Computed values

crystal; system; theory; remark; IR band intensity per simulation cell (electric field along the surface normal) [km/mol]
H/Si(110) (H-capped everywhere but the reacting site); band of the symmetric Si-H stretch of SiH3 bonded to Ge (one mode per cell) at the reacting site after the step Si2H6(g) → SiH3* + SiH3* (at two bonded surface atoms (bare Si and bare Ge)), cell area 1.3 nm²; r²SCAN+rVV10; "not checked against measurements; the product may have lower forms"; 34
α-cristobalite SiO2(101) with 4.9 single silanols per nm²; "band of the Si-O stretch of OH bonded to Si (mixed with the bend of OH bonded to Si; the lower in wavenumber of 2 such; one mode per cell) at the reacting site after the step O-H* + MoCl5 → O-MoCl4* + HCl, 1.6 nm² cell"; rev-vdW-DF2; "not checked against measurements; the product may have lower forms"; 10
(0001) surface of β-Si3N4 bearing 6.0 OH and 6.0 NH per square nanometer; "band of the antisymmetric deformation of CH3 bonded to N (mixed with the umbrella of CH3 bonded to N; 12 modes per cell) at the reacting site after the step O-H* + Hf(NMe2)4 → O-Hf(NMe2)3* + HNMe2, cell area 1.5 nm²"; rev-vdW-DF2; "not checked against measurements; the product may have lower forms"; 29
amorphous InGaZnO4 with 6.9 OH/nm²; "band of the bend of OH bonded to Ga and In (mixed with the bend of OH bonded to two Zn; the 3rd highest in wavenumber of 4 such; one mode per cell) at the reacting site before the step O-H* + WF6 → O-WF5* + HF, cell area 1.2 nm²"; DFT (PBEsol); "not checked against measurements; one small patch, and a learned potential made the glass"; 0.7